When TaW3 (P2/m) is calculated with DFT (r2SCAN), the root-mean-square displacement of Ta along one axis at 298 K is 0.047 angstrom and the root-mean-square displacement of W along one axis at 298 K is 0.047 angstrom.

When YInS₃ (P2₁/m) is calculated with r2SCAN+rVV10, the root-mean-square displacement of Y along one axis at 298 K is 0.107 angstrom, the root-mean-square displacement of In along one axis at 298 K is 0.128 angstrom and the root-mean-square displacement of S along one axis at 298 K is 0.123 angstrom.

We ran DFT (r2SCAN) on ZnTiF₆ (R-3) and found that its root-mean-square displacement of Zn along one axis at 298 K is 0.093 angstrom, its root-mean-square displacement of Ti along one axis at 298 K is 0.084 angstrom and its root-mean-square displacement of F along one axis at 298 K is 0.122 angstrom.

When cubic CsMnF₃ (Pm-3m) is calculated with r2SCAN+U, the root-mean-square displacement of Cs along one axis at 298 K is 0.101 angstrom, the root-mean-square displacement of Mn along one axis at 298 K is 0.084 angstrom and the root-mean-square displacement of F along one axis at 298 K is 0.111 angstrom.